With r²SCAN, we obtain for YAgSe2 (space group P-3m1) a formation energy of -1.4 eV per atom.
Calculations on Sr4NiS6 (space group R-3c) with r²SCAN yield a formation energy of -1.7 eV per atom.
With BEEF-vdW, we obtain for Mo2NiPd11Zn2 (space group I4/mmm) a formation energy of -0.2 eV per atom.
With HSE, we obtain for HfZr2Ru3Ge2Si (space group Amm2) a formation energy of -1.0 eV per atom.
With SOGGA, we obtain for ordered Ta1.5Nb1.5Pt (space group R32) a formation energy of -0.4 eV per atom.
With PET-OMat-S (machine-learned potential), we obtain for TiMnSe4 (space group C2/m) (remark: doubtful: it includes the strain energy of another functional's geometry) a formation energy of -0.8 eV per atom.
Calculations on AuCu3-type YbTl3 with GGA-PBEsol (remark: doubtful: two programs disagree under PBEsol) yield a formation energy of -0.3 eV per atom. When it is measured, the formation enthalpy is -26.21 kcal/mol (AuCu3 type, 298 K, DTA).
With HSE, we obtain for SrMg2AuGa (space group I4mm) (remark: doubtful: it includes the strain energy of another functional's geometry) a formation energy of -0.5 eV per atom.